Computed values

Crystal, Space group, System, Method, Surface energy averaged over both terminations [J m-2], Isotropic part of the mean tensile surface stress [N/m]
ordered Mg0.25Hg0.75Se(110) slab, "I-42m, No. 121", "Hg2Se2 termination above MgHgSe2 and, on the other side, MgHgSe2 termination above Hg2Se2", r²SCAN+rVV10, 0.38, 0.3